Calculated properties

Task: estimate the BEEF-vdW result for Ca2MnBr6 [R-3].
Answer: minimum optical phonon frequency ω_min at the Γ point (imaginary modes negative) 44.92 cm^-1

Q: What does PET-OMat-S (machine-learned potential) give for Ca2Cu3PdGe2P2 [C2]?
A: The atomic volume is 17.0 A^3/atom.

Q: What does r²SCANh give for In7Te10 [R32] (+1.5% biaxial strain in the (0001) plane, other dimensions held)?
A: The theoretical VBM–CBM gap is 1.84 eV.

Task: estimate the HSE result for NaCrS2 [P-3m1] (on the lattice of NaRhS2).
Answer: theoretical VBM–CBM gap 2.43 eV

Q: What does GGA-PBEsol give for rhombohedral CoPd3Pt3 [R3m] (alternating spin-up and spin-down (0001) planes)?
A: The net magnetization is 0.00 μB/atom.

Task: estimate the r²SCAN+rVV10 result for trigonal GaAl5N5Sb [P3m1].
Answer: atomic volume 13.1 A^3/atom

Q: What does HSE give for trigonal NaLi2AcP2 [P-3m1]?
A: The absorption edge at α = 10 μm⁻¹ is 2.203 eV, the optical reflectivity at a wavelength of 589 nm is 31.61 %, the real part of the complex refractive index at 589 nm is 3.530, the k (589 nm) is 0.351, the real part of the complex refractive index at 193 nm is 2.125 and the k (193 nm) is 2.358.

Task: estimate the HSE result for cubic PuRu3C [Pm-3m].
Answer: theoretical VBM–CBM gap 0.00 eV

Q: What does vdW-DF2 give for cubic Pb2AlNbO6 [Fm-3m] (using the Ba2AlNbO6 cell parameters)?
A: The Voigt–Reuss–Hill shear modulus is 65.95 GPa, the VRH Young's modulus is 168.8 GPa, the C11 is 177.4 GPa, the C12 is 102.9 GPa and the C44 is 96.63 GPa.

Q: What does r²SCAN give for rhombohedral MgAgPt3Si [R3m]?
A: The ρ is 12.87 g cm⁻³, the mean nearest-neighbor separation is 2.530 Å, the cell parameter a is 5.456 Å, the unit cell dimension c is 11.19 Å and the mean bond length between the Ag site and its 16 nearest neighbours is 3.066 Å.

Q: What does r²SCAN-L give for trigonal Li2ThAs2 [P-3m1]?
A: The atomic volume is 22.1 A^3/atom.

Q: What does PBEsol+D3 give for rhombohedral ordered MgSe0.125Te0.875 [R3m] (remark: doubtful: it includes the strain energy of another functional's geometry)?
A: The enthalpy of formation is -0.84 eV/atom.